Calculated properties

| Crystal | Space group | System | Theory | Remark | Work function [eV] |
|---|---|---|---|---|---|
| Os (osmium) | No. 194 | freestanding [10-10]-oriented nanowire, 0.87 nm in diameter,, 20 atoms per period | PBEsol on rescaled r²SCAN geometries | this method missed its lab check on elements' work functions | 4.80 |